First-principles data

According to r2SCAN+rVV10 with HSE06 band edges, PrAlO₃(11-20) on a cubic CdSe(110) substrate (remark: 4f levels left out) has a valence band lineup (PrAlO₃ measured from CdSe) of -1.96 eV and a conduction band lineup (PrAlO₃ measured from CdSe) of 2.09 eV.
According to r2SCAN+rVV10 with HSE06 band edges, InGaAs₂(100) [zincblende (110)] on a GaAs(110) substrate has a valence band lineup (InGaAs₂ measured from GaAs) of 0.139 eV and a conduction band lineup (InGaAs₂ measured from GaAs) of -0.607 eV.
According to r2SCAN+rVV10 with HSE06 band edges, BaZrO₃(100) on a PbS(100) substrate, coincidence cell 3 has a valence band lineup (BaZrO₃ measured from PbS) of -2.50 eV and a conduction band lineup (BaZrO₃ measured from PbS) of 1.73 eV.
According to r2SCAN+rVV10 with HSE06 band edges, Cmcm Gd3NbO7(010) on P2/c GdTaO4(001) (remark: 4f levels left out) has a valence band lineup (Gd₃NbO₇ measured from GdTaO₄) of 1.59 eV and a conduction band lineup (Gd₃NbO₇ measured from GdTaO₄) of 0.247 eV.
According to r2SCAN+rVV10 with HSE06 band edges, Pm-3m BaZrO3(100) on Pm-3m UO3(100) has a valence band lineup (BaZrO₃ measured from UO₃) of -0.939 eV and a conduction band lineup (BaZrO₃ measured from UO₃) of 1.40 eV.
At the r2SCAN+rVV10 with HSE06 band edges level, SrIn₂O₄(001) on a SnO₂(110) substrate, coincidence cell 3 shows a valence band lineup (SrIn₂O₄ measured from SnO₂) of 0.229 eV and a conduction band lineup (SrIn₂O₄ measured from SnO₂) of 0.864 eV.
At the r2SCAN+rVV10 with HSE06 band edges level, ScAlO₃(001) on an Y₃GaO₆(110) substrate shows a valence band lineup (ScAlO₃ measured from Y₃GaO₆) of 0.169 eV and a conduction band lineup (ScAlO₃ measured from Y₃GaO₆) of 1.27 eV.
According to r2SCAN+rVV10 with HSE06 band edges, CaS(100) on a Sr₂TiO₄(001) substrate has a valence band lineup (CaS measured from Sr₂TiO₄) of 1.62 eV and a conduction band lineup (CaS measured from Sr₂TiO₄) of 1.48 eV.